First-principles data

| Crystal | Symmetry | Case | Functional | Remark | Result |
|---|---|---|---|---|---|
| monoclinic La₃CuO₆ (lanthanum copper oxide) | No. 10 | - | r2SCAN | - | orientationally averaged electronic relative permittivity εr,∞ 5.304; polarization-averaged long-wavelength refractive index 2.303 |
| monoclinic Li₂CuGaF₆ (lithium copper gallium fluoride) | No. 12 | - | PBEsol | - | orientationally averaged electronic relative permittivity εr,∞ 2.404; polarization-averaged long-wavelength refractive index 1.550 |
| triclinic Ca₃MgAs₂N₆ | No. 1 | - | r2SCAN | - | orientationally averaged electronic relative permittivity εr,∞ 4.610; polarization-averaged long-wavelength refractive index 2.147 |
| tetragonal NaAlSe₂ (sodium aluminum selenide) | No. 122 | - | r2SCAN | - | orientationally averaged electronic relative permittivity εr,∞ 4.303; polarization-averaged long-wavelength refractive index 2.074; refractive index difference ne − no 0.003 |
| monoclinic Cs₄Pt₂S₂TeSe | No. 8 | pressure: 6 GPa | r²SCAN+D3(BJ)-ATM | - | orientationally averaged electronic relative permittivity εr,∞ 6.181; polarization-averaged long-wavelength refractive index 2.486 |
| cubic CuGaC₄P₄ | No. 215 | - | LDA | - | orientationally averaged electronic relative permittivity εr,∞ 3.769; polarization-averaged long-wavelength refractive index 1.941; refractive index difference ne − no 0.000 |
| monoclinic Lu₂Si₂Se₇ | No. 12 | - | PBEsol | doubtful | orientationally averaged electronic relative permittivity εr,∞ 8.759; polarization-averaged long-wavelength refractive index 2.960 |
| orthorhombic BaYAgS₂Te | No. 63 | - | PBEsol | doubtful | orientationally averaged electronic relative permittivity εr,∞ 7.141; polarization-averaged long-wavelength refractive index 2.672 |